Calculated properties

Q: What does B2GP-PLYP-D3(BJ)//ωB97X-D3(BJ) give for the gas-phase dissociative ionization e⁻ + C4F10 → n-C3F7⁺ + CF3 + 2 e⁻ (parent molecule: decafluorobutane) (remark: this method's mean absolute error is over its lab check's limit)?
A: The thermochemical threshold at 0 K is 12.91 eV.